Computed values

Compound, Case, Theory, Remark, Result
O vacancy near the interface of monoclinic HfO2 with its (001) face on amorphous SiO2, "0.2 Å into the monoclinic HfO2 from interface 1, at a site bonded to 2 Hf + 1 Si, Fermi level at the VBM of monoclinic HfO2, against O2 molecules", DFT-HSE06, one site in one model; not checked against measurements, formation energy (charge +1) 2.87 eV; formation energy (charge 0) 5.53 eV; formation energy (charge -1) 10.85 eV; formation energy (charge -2) 16.43 eV
Hf0.5Zr0.5O2 in the antipolar Pbca structure with a cation-site Ce doping level of 6.25%, "εxx = εyy = 0% referred to the polar phase's (001) plane, this phase's own lowest-energy orientation, one SQS realization, Hf15Zr15Ce2O64", r2SCAN+rVV10, not checked against measurements, energy relative to the polar Pca21 film -11.3 meV per formula unit
Si(100)-(2×1):Cl with one Cl per dimer atom, "BCl3 adsorbed, 10 Pa gas pressure, 1.18 nm² cell", transition-state theory on rev-vdW-DF2//r2SCAN+rVV10, not checked against measurements, "log10 of the equilibrium fractional coverage by the intact molecule, ignoring reactions (250 °C) -9.8"
clean W(110) surface, "reaction Mo(MeCp)(CO)2(NO) → O* + C8H7MoNO2* (Mo(MeCp)(CO)2(NO) = dicarbonyl(methylcyclopentadienyl)(nitrosyl)molybdenum) at a full inhibitor layer of acetylacetone (enol) (bound by Hacac → C5H7O2* + ½ H2; 2.7 per nm²), less one molecule per cell,, 10 Pa gas pressure, 1.48 nm² cell", transition-state theory on rev-vdW-DF2//r2SCAN+rVV10, "not checked against measurements; from a constrained structure, not a true saddle; with estimated vibrations", "log10 of the net rate per site in s⁻¹, ignoring competing reactions (150 °C) 4.2; log10 of the net rate per site in s⁻¹, ignoring competing reactions (250 °C) 4.2; log10 of the net rate per site in s⁻¹, ignoring competing reactions (350 °C) 4.1"
ZrCl4 on clean Ti(0001), "molecular adsorption, coverage 0.84 nm⁻²", r2SCAN+rVV10, "partly dissociated, with a bond stretched by over 18%; may include a change of the slab's magnetic state; the slab's magnetism is unchecked; the slab's magnetism is probably much exaggerated; at best metastable, as a reacted form is lower in r2SCAN+rVV10", deformation energy of the surface 1.04 eV; deformation energy of the adsorbate 4.60 eV; interaction energy of the deformed adsorbate and surface -10.48 eV; nonlocal dispersion term of the adsorption energy -0.68 eV; zero-point energy change on adsorption 0.01 eV; highest harmonic wavenumber of the adsorbate 309 cm-1
amorphous InGaZnO4 with a low mass density of 5.24 g cm⁻³, "Zn atom (neighbours O at 1.86, 1.93, 2.03 and 2.12 Å; nearest metal Ga at 2.77 Å), defect-free quenched configuration #3", LAK ΔSCF on r2SCAN geometries, not checked against measurements; a learned potential made the glass, core-level Zn 2p binding-energy shift (relative to its element's mean in the defect-free film) -0.15 eV
gas-phase EI fragmentation PO2Cl + e⁻ → [PO2]⁺ + Cl + 2e⁻, -, B2GP-PLYP-D3(BJ)//ωB97X-D3(BJ), not checked against measurements, thermochemical threshold energy at 0 K 14.10 eV
InGaZnO4 (R3m) with Tl on 25% of the In sites (3.1×10²¹ cm⁻³), "crystal with Ga and Zn in separate layers, periodic array of neutral dopants, at the undoped r2SCAN lattice, site symmetry 3m", DFT-r2SCAN, not checked against measurements, mean nearest-neighbor distance of Tl 2.259 Å; shortest nearest-neighbor distance of Tl 2.251 Å; longest nearest-neighbor distance of Tl 2.268 Å; displacement of Tl from the lattice site 0.03 Å; mean nearest-neighbor distance of the replaced atom in the undoped host 2.188 Å
Au_2 on unpassivated Ge(100) p(2×2) (buckled-dimer reconstruction), before reaction with the surface, r2SCAN+rVV10, this method missed its lab check; may include a change of the surface itself, energy of the heaped or upright form less the flat-lying form 1.91 eV
a-InGaZnO (In:Ga:Zn = 5:1:3), "O atom (bonded to 2 In, 1 Ga and 1 Zn at 1.98 to 2.29 Å), defect-free quenched configuration #3", DFT-r2SCAN, such values missed their lab check; a learned potential made the glass, quadrupole coupling C_Q of ¹⁷O 2.59 MHz; field-gradient asymmetry η 0.41
SiH3 on the (110) surface of molybdenum precovered with 3.6 bromine atoms per nm², simulation cell of 1.12 nm² in the surface plane, rev-vdW-DF2, an adsorbed state may be short-lived, shortest bond from adsorbate Si to surface Mo 2.46 Å; shortest bond from adsorbate H to surface Mo 1.81 Å; longest Si-H bond length within the adsorbate 1.80 Å
gas-phase H + VOCl3 abstraction product complex before dissociation into VOCl2 and HCl, doublet state, r2SCAN-D4//ωB97X-D3(BJ), not checked against measurements, enthalpy at 298 K relative to the separated reactants -128.2 kJ/mol